Simulation summary

A Si atom (in H2ISi; bonded to 2 H and I, and to Ge of the surface) of reacted SiH2I2 (split into H2ISi (on Ge) and I (on Ge)) on bare Ge(100) slab with p(2×2) dimer buckling (surface coverage 0.78 nm⁻²) was studied in PBEsol ΔSCF on r2SCAN+rVV10 geometries (remark: its lab check passed, but had no case like this; other products may be lower; less sure, as electrons probably drifted into a level that the hole pulls down), where its Si 2p3/2 BE (vs. E_vac of the adsorbate-free surface, one-point calibration to experiment) equals 105.51 eV.

Within ωB97M-V//ωB97X-D3(BJ), gaseous FeCp(CO)2 (name: dicarbonyl(cyclopentadienyl)iron) is found to have a cation energy change on optimisation from the neutral molecule's geometry of -0.52 eV and an anion relaxation energy (E_relaxed − E_neutral geometry) of -0.34 eV.

Within r2SCAN+rVV10, the reaction APTES → C9H22NO3Si* + H* (by N-H scission, opening one of the surface's Si-N bonds; APTES = (3-aminopropyl)triethoxysilane) on amorphous Si3N4 with 4.3 NH2 and 4.3 NH per nm² (1.16 nm² cell) (remark: not checked against measurements; its edge-sharing tetrahedra may be unusually reactive; one patch of a glass that a learned potential made; the slab has a lower form) is found to have a reaction energy from the separated reactants to the adsorbed products, with the surface annealed of -1.22 eV.

Within harmonic transition-state theory on r2SCAN+rVV10//rev-vdW-DF2, the reaction Al(C2H5)(acac)* → Al(acac)* + C2H5* on Al/Rh-terminated RhAl(110) (acac: acetylacetonate) (remark: the same calculation in rev-vdW-DF2 missed its lab check on barriers) is found to have a log10 of the forward rate coefficient in s⁻¹ at 200 °C of 4.7, a log10 of the forward rate coefficient in s⁻¹ at 300 °C of 6.5, a log10 of the forward rate coefficient in s⁻¹ at 400 °C of 7.8 and a log10(k_rev/s⁻¹) at 300 °C, per site at unit coverages of 7.4.

Within PBEsol (partly with r2SCAN force constants) + T-matrix, H replacing O (HO) in Ga1 In1 O4 Zn1 (R3m) (ordered arrangement assumed, charge q = +1, O-site local environment: 1 × Ga, 3 × Zn) (remark: not checked against measurements; the defect's scattering is probably a little low; a weak resonance can come from the cell's size; the real, disordered material conducts heat much less well) is found to have a frequency of resonant phonon scattering of 2.4 THz.

Within r2SCAN+rVV10, an M-phase (P21/c) HfO₂ (-101) film with 8 layers of metal ions and vacuum on both sides (ε_∥ = -3% (biaxial), no surface passivation) (remark: the same calculation in HSE06 missed its lab check; the k-mesh can miss a band edge) is found to have a bulk-referenced ionization potential (average of the two surfaces) of 6.91 eV.

The reaction Hf(NMe2)4 → Hf(NMe2)3* + NMe2* (Hf(NMe2)4 = tetrakis(dimethylamido)hafnium) at a full inhibitor layer of 3-hexyne (bound by hexyne → C6H9* + ½ H2; 2.7 per nm²) on clean (111) facet of Cu (A = 1.48 nm² per cell) was studied in r2SCAN+rVV10 (remark: an unconfirmed saddle), where its d(Hf–N) of the reacting pair at the TS equals 3.20 Å, its d(Hf–Cu) of the reacting pair at the TS equals 4.46 Å and its d(N–Cu) of the reacting pair at the TS equals 3.32 Å.

a (Si2Ga)≡N• dangling bond near the Si₃N₄/polar Al₀.₂₅Ga₀.₇₅N interfaces (1.5 Å into the amorphous Si3N4 from interface 1, the metal face, (0001), of Al0.25Ga0.75N against Si3N4, total charge 0, reaction: N• + H2 → N-H + H) was studied in HSE06 (remark: one path at one site in one model; the bonds that change differ from those named; the released atom ends up bonded, not free; not checked against measurements), where its final-state energy relative to the isolated neutral dangling bond and gas-phase H₂ equals -1.58 eV and its E(separated products) − E(separated reactants) equals -0.44 eV.

Within transition-state theory on RPBE//r2SCAN+rVV10, the reaction SiHCl3(g) → SiHCl2* + Cl* (dissociative adsorption) at the two atoms of one dimer (bare Si and bare Si) on Si(001) 2×1 surface, H-terminated away from the reaction site, with one Ga atom in the nearest top-layer site of the same kind not bonded to the reaction site (Ga not H-terminated, 2.36 nm² slab cell) (remark: r2SCAN+rVV10 missed its lab check on barriers) is found to have a log10 r (r in s⁻¹ per free site), from the gas phase at 1 Torr and 400 °C of -2.5, a log10 r (r in s⁻¹ per free site), from the gas phase at 1 Torr and 600 °C of -1.6, a log10 r (r in s⁻¹ per free site), from the gas phase at 1 Torr and 800 °C of -1.0 and a log10 r (r in s⁻¹ per free site), from the gas phase at 1 Torr and 1000 °C of -0.5.

the gas-phase reaction Ti(CH3CH(CH3)O)4 → Ti(CH3CH(CH3)O)3(CH3) + CH3CHO was studied in PBE0-D3(BJ) (remark: not checked against measurements), where its heat of reaction, ΔH, at 298 K equals 196.0 kJ/mol and its reaction entropy ΔS at T = 298 K and p = 1 bar equals 185 J/(mol K).

An interstitial F atom (Fᵢ) in wurtzite ZnO (direction-averaged, q = -1, n_def = 1e20 cm⁻³, carrier-phonon scattering not included) was studied in PBEsol (partly with r2SCAN force constants) + T-matrix and Boltzmann transport (remark: the same calculation in r2SCAN missed its lab check on dopants that give free carriers; the defect's scattering is probably a little low), where its phonon thermal conductivity at 300 K including only the defect's force-constant perturbation and not its mass equals 36.9 W m-1 K-1.

Within PBEsol on r2SCAN geometries, vacancy-assisted Al migration in Os (P6₃/mmc) (replacing osmium, with an osmium-site vacancy as its partner) (remark: the same calculation in r2SCAN missed its lab check on differences between solutes) is found to have an E_a for diffusion, equilibrium c_v of 6.18 eV and an activation energy of diffusion at a fixed vacancy concentration of 2.70 eV.

a pair of neutral H and S atoms in vacuum (lowest electronic state found, unrestricted calculation) was studied in scalar-relativistic r2SCAN, where its ⟨S**2⟩ at r = 0.05 Å equals 0.76, its ⟨S**2⟩ at r = 0.07 Å equals 0.76, its ⟨S**2⟩ at r = 0.1 Å equals 0.76, its ⟨S**2⟩ at r = 0.125 Å equals 0.76, its ⟨S**2⟩ at r = 0.15 Å equals 0.76 and its ⟨S**2⟩ at r = 0.2 Å equals 0.76.

Within ωB97M-V//ωB97X-D3(BJ), gaseous NiI2 (name: nickel diiodide) (remark: not checked against measurements) is found to have an ionization energy without geometry relaxation of 9.43 eV and an adiabatic electron affinity EA_ad of 3.43 eV.

Within r²SCAN, polar orthorhombic ZrO₂ containing Ce on 6.25% of the cation sites in a planar arrangement, adjacent cation planes normal to the b axis being filled in turn (Zr₃₀Ce₂O₆₄ simulation cell under stress-free conditions, homogeneous 180° switching through the Pbcm structure with oxygen crossing the metal-atom planes) (remark: not checked against measurements) is found to have an activation barrier for ferroelectric switching of 144.5 meV per formula unit, an energy difference between the reversed and initial states at fixed dopant positions of -0.1 meV per formula unit and a spontaneous polarization P_s (half the switched charge along c) of 69.3 μC/cm².

Y5Ge3 (P63/mcm) (r2SCAN structure) was studied in r2SCAN + spin-orbit coupling + Boltzmann transport with a constant relaxation time (remark: the same calculation in r2SCAN missed its lab check on Hall coefficients for a constant mean free path), where its ordinary Hall coefficient R_0 at 295 K in a weak field parallel to a (negative for electron-like carriers) equals -20.3 ×10⁻¹⁰ m³/C, its low-field ordinary R_H (295 K, H ∥ c) equals -21.0 ×10⁻¹⁰ m³/C and its ordinary R_H at 295 K (low-field limit, directional average, negative if electron-like) equals -20.6 ×10⁻¹⁰ m³/C.

Within r2SCAN+rVV10, the etch step (*CH2)SiF2(CH3) + HF(g) + NH3(g) → *CH3 + NH3(g) + SiF3(CH3)(g) (HF breaking the last Si-C back bond, with NH3 as the proton's relay) on α-cristobalite SiO₂(101) slab terminated by 4.9 single Si–OH groups per nm² of surface (simulation cell of 1.63 nm²) (remark: not checked against measurements; a lower adsorbed state, with the proton already passed, may exist) is found to have a combined adsorption energy E_ads of both molecules in the pre-reaction complex (negative if favourable) of -1.52 eV.

Within RPBE//r2SCAN+rVV10, the reaction Zr* + F* + Sn(acac)2(g) → Zr(acac)* + SnF(acac)(g) at the added Zr atom (originally bonded to 6 F) on β-ZrF4(100) with one added ZrF4 unit (1.54 nm² cell) (remark: not checked against measurements) is found to have a reaction energy for uptake of the ligand of -0.67 eV.

dissociative electron attachment to gas-phase GeFBr₃ yielding GeBr₃⁻ + F was studied in r2SCAN-D4//ωB97X-D3(BJ) (remark: not checked against measurements), where its thermodynamic threshold energy at 0 K equals 1.13 eV.

α-Hf (r2SCAN-relaxed structure) was studied in r²SCAN, where its ⟨v_F⟩ equals 5.25 ×10⁵ m/s.

A (3-1-20) slab of Ru (P6₃/mmc) (non-reconstructed, misoriented from (10-10), terraces capped by a narrowly spaced plane pair, energetically preferred edge termination at the PBEsol level, its lowest-coordination site being Ru with 7 nearest neighbors) was studied in PBEsol (remark: not checked against measurements), where its specific surface energy equals 3.81 J/m².

Within HSE06, Si_i (intralayer) in free-standing monolayer 2H-WSe₂ (remark: the same atoms are lower as another defect; such values missed their lab check) is found to have an E(1+/0) - E_VBM of -0.04 eV, an E_CBM - E(1+/0) of 2.12 eV and a defect level ε(+1/0) with respect to the vacuum level of -5.52 eV.

CH₃Cl(ads) on Mo(111) was studied in rev-vdW-DF2, where its shortest Cl–Mo bond length between adsorbate and surface equals 2.61 Å, its r(C–H) within the adsorbate equals 1.09 Å and its r(C–Cl) within the adsorbate equals 1.82 Å.

a missing Si atom near the interface of SiO₂ on the polar faces of 4H-SiC (in 4H-SiC, 3.2 Å from interface 1 on the Si face (0001) facing SiO₂, bonded to 4 C) was studied in HSE06 (remark: one site in one model; shallow levels aren't counted; the defect moves or rebonds away from this site), where its favoured charge state with the Fermi energy at the 4H-SiC VBM equals 2 e and its thermodynamically stable charge state with the Fermi level at the 4H-SiC CBM equals -3 e.